DFT results

Compound, Symmetry, System, Functional, Remark, Result
CuNi3Pt2, "P4/mmm, No. 123", -, r²SCAN, -, magnetic moment 0.5 μ_B/atom
MgHgZn2Te4, I-4, "Ga substituting for Zn (site 1 of 2), 1 in 8", DSH, doubtful, total spin magnetic moment of the cell 1 μB
HNSr2, "R-3m, No. 166", -, HSE06, doubtful: it includes the strain energy of another functional's geometry, ΔH_f -0.6 eV per atom
Ag2BaGeS4, "I222, No. 23", "(100)-oriented surface, 10.0 Å film", HSE06, doubtful: a label or description may not fit the structure that was computed, mean nearest-neighbour distance 2.425 Å; film thickness t from the outermost nuclear positions 9.560 Å; minimum atomic pair distance r_min 2.214 Å
Nb2Se3, "P3m1, No. 156", "two-dimensional structure, 3 layers", optB88-vdW, -, mean density of states in a window of roughly ±0.2 eV centred on E_F 0.501 states/eV per atom
C5MoSi3Ti, "P3m1, No. 156", "vanadium on the Mo site, 1 in 4", r²SCAN, -, a-axis length 3.135 Å; unit-cell parameter c 13.31 Å; average distance from the dopant site to its 4 nearest neighbors 1.952 Å; atomic volume change ΔΩ/Ω_0 -0.632 %
MgZn5S5Se, Cm, -, N12, -, calculated widest gap in the density of states around E_F 2.204 eV; calculated gap between the highest occupied and lowest unoccupied levels 2.204 eV
Ti5Si3, P63/mcm, "Sb substituting for Ti (15-fold site), 1 in 20", r²SCAN, -, a-axis length 7.465 Å; unit-cell parameter c 5.129 Å; average distance from the dopant site to its 15 nearest neighbors 3.057 Å; atomic volume change ΔΩ/Ω_0 0.989 %
AgAuSc, "P4/mmm, No. 123", "(110)-oriented surface, 7.4 Å film", PBEsol, -, surface energy γ 1.3 J m-2
Ba3O9Sn2Ta, "P2/m, No. 10", "V(O) (q = 0) (site 1 of 4), 30-atom cell, from the pure elements", HSE06, doubtful: it includes the strain energy of another functional's geometry, E_f 1.8 eV
FrLiPo, P4/nmm, "(100) surface, 10.3 Å film", HSE12s+SOC, -, calculated band gap 1.2 eV
GaNSc2Zr, "P4/mmm, No. 123", "N(i) (q = 0), 40-atom cell", OFR2, -, mean density of states in a window of roughly ±0.4 eV centred on E_F 0.492 states/eV per atom
Br6MnSnTl2, "R-3, No. 148", -, PBEsol+DMFT, -, calculated band gap 2.5 eV
ordered Au4Si0.5Ge0.5O4, "P-4, No. 81", -, HSE06, -, calculated band gap 1.5 eV
ordered Hf0.6Ti0.4S0.8Se1.2, -, "vanadium on the Ti site (next to 1 S and 5 Se) in a sheet, 1 in 4", r²SCAN, "doubtful: the moment doesn't fit the electron count, so bands are partly filled on this k-mesh", total spin magnetic moment of the cell 1.333 μB; largest single-site spin moment (m_max) 1.361 μB
Pb2SnS2Se, P1, "Cl substituting for Se (next to 3 Pb and 3 Sn), 1 in 6", HSE06, -, calculated widest gap in the density of states around E_F 0.382 eV; calculated gap between the highest occupied and lowest unoccupied levels 0.000 eV
AgPdS4, "P2/c, No. 13", -, vdW-DF-cx, doubtful: it includes the strain energy of another functional's geometry, ΔH_f -0.2 eV per atom
Ga8NP7, "R3, No. 146", "P(Ga) (q = 0) (site 1 of 4), 32-atom cell", r²SCAN, doubtful: the result may have an error that comes from the set-up or the analysis, average outward movement of the atoms coordinating the defect site -0.018 Å
Fe2B, I4/mcm, "Ni substituting for Fe, 1 in 16", HSE06, doubtful, energy of substitution 0.2 eV
ordered Hf0.25Zr0.75Bi, "Pmmn, No. 59", -, r2SCAN+SOC, -, mean density of states in a window of roughly ±0.4 eV centred on E_F 0.567 states/eV per atom
Ca2SnO4, Pbam, "Y substituting for Sn, 1 in 4", MGGAC, -, total spin magnetic moment of the cell 0.996 μB; largest single-site spin moment (m_max) 0.302 μB
Ti3NbGe5Si3, P2, "neutral Si vacancy (next to 5 Ge, 1 Nb, 4 Si and 4 Ti), 36-atom cell, from the pure elements", PET-OMAD-S (machine-learned potential), -, E_f 2.0 eV
Hf3Ta4C7, Cm, "B substituting for C (site 6 of 7), 1 in 21", PBEsol, -, mean density of states in a window of roughly ±0.4 eV centred on E_F 0.257 states/eV per atom
C2Mo3N2Ti5, "C2, No. 5", "P(C) (next to 3 Mo and 3 Ti), 1 in 6", r²SCAN, -, mean density of states in a window of roughly ±0.4 eV centred on E_F 0.623 states/eV per atom
AlNiYb, "P-62m, No. 189", "(10-10)-oriented surface, 5.7 Å film", r²SCAN, -, work function Φ 3.0 eV
Ag2GeMgS4, "Pmn21, No. 31", "Sn(Ge), 1 in 4", OFR2, doubtful: it includes the strain energy of another functional's geometry, energy of substitution -0.1 eV
BaLaP2Pd2, "P-3m1, No. 164", "(11-20)-oriented surface, 10.5 Å film", r2SCAN+SOC, -, mean density of states in a window of roughly ±0.2 eV centred on E_F 0.459 states/eV per atom
P4PdSi3, "I-42m, No. 121", -, HSE06, -, calculated widest gap in the density of states around E_F 0.956 eV; calculated gap between the highest occupied and lowest unoccupied levels 0.956 eV
HfNi3Si5Ti3, "Pm, No. 6", "Si(Ti) (q = 0) (next to 3 Ni, 7 Si and 2 Ti), 24-atom cell, from the pure elements", PBEsol, doubtful: a reported test of magnetic order or of stability may not show what is said of it, E_f 0.0 eV
Mg2ZnO3, Ama2, -, rigid-ion Morse (force field), -, V/N 15 A^3/atom
AuPt6W, "P4/mmm, No. 123", -, mBEEF, -, mean density of states in a window of roughly ±0.4 eV centred on E_F 0.707 states/eV per atom
Nb4RuTa5, "P4/mmm, No. 123", "(110)-oriented surface, 9.1 Å film", PBEsol, -, surface energy γ 2.5 J m-2